{"formula": "Cu1 Ti2 (001)", "sg": "I4/mmm", "case": "10.6 Å film", "xc": "r2SCAN meta-GGA", "workfunction [eV]": 3.99}
{"formula": "Bi1 Sb1 Se2 Te1", "sg": "R3m", "case": "two-dimensional crystal, 2 layers", "xc": "PBE+D3(BJ)", "cleavage energy Ecl [J/m²]": 0.43}
{"formula": "PdNi5", "sg": "P2/m", "case": "(001) surface, 6.1 Å film", "xc": "vdW-DF-cx", "electronic density of states near the Fermi level (within about 0.2 eV) [states/eV per atom]": 1.914, "near-EF spin polarization [%]": -84.29, "maximum atom-resolved spin moment [μB]": 0.742}
{"formula": "O4 Ti1 V1 (100)", "sg": "Pmn2₁", "case": "7.4 Å film", "xc": "DFT (PBEsol)", "surface energy [J/m²]": 0.42}
{"formula": "LiAg2", "sg": "P-3m1", "case": "(0001) surface, 13.7 Å film", "xc": "DFT (PBE)", "workfunction [eV]": 3.99}
{"formula": "Na3PS4", "case": "(001) film, about 14 Å thick (on the ordered crystal's own axes), with Te for the outermost S", "xc": "DFT (PBEsol)", "IP [eV]": 5.63}
{"formula": "C14 HfAl₂", "sg": "P6₃/mmc", "case": "Zr substituting for Hf, 1 in 12", "xc": "DFT (PBE)", "electronic density of states near the Fermi level (within about 0.4 eV) [states/eV per atom]": 0.345}
{"formula": "paraelectric lithium metatantalate", "xc": "WC", "calculated energy band gap [eV]": 3.27, "lab value": "LiTaO3 (R3c): band gap = 4.7 eV"}